Calculations on aluminum substituting for silicon complexed with an interstitial hydrogen atom in 4H-silicon carbide (#186) (4H host, defect with charge 0 and Cs point-group symmetry) with r2SCAN meta-GGA yield a H-C bond distance at the defect site of 1.098 Å, an Al-H bond distance at the defect site of 1.707 Å and a net spin magnetic moment of 0 μ_B.